Compound  Case  Functional  Remark  Result
C in a subsurface interstitial site below the N-terminated (10-11) face of TaN in the ε phase  areal carbon concentration 1.2 nm⁻², lowest-energy configuration with the atom 2.15–4.3 Å below the surface  rev-vdW-DF2  metastable, as a structure with a displaced host atom lies lower  h_C above the clean-surface top atomic plane -3.85 Å; C–Ta nearest-neighbour distance 2.02 Å; C–N nearest-neighbour distance 2.39 Å; net Bader charge of C -1.26 e
atomic carbon incorporated interstitially just below the (100)-oriented Mo surface  areal carbon concentration 1.3 nm⁻², lowest-energy configuration with the atom 2.15–4.3 Å below the surface  rev-vdW-DF2  -  h_C above the clean-surface top atomic plane -4.49 Å; C–Mo nearest-neighbour distance 1.96 Å; net Bader charge of C -1.41 e